r²SCAN predicts that MnPd8Cu2 (C2/m) has a 3d-projected local density of states at the Fermi level per eV per manganese atom of 0.14, a 4d-projected local density of states at the Fermi level per eV per palladium atom of 0.92 and a 3d-projected local density of states at the Fermi level per eV per copper atom of 0.27.
r²SCAN predicts that Y2CoSe (Cmcm) has a formation enthalpy of -1.07 eV per atom.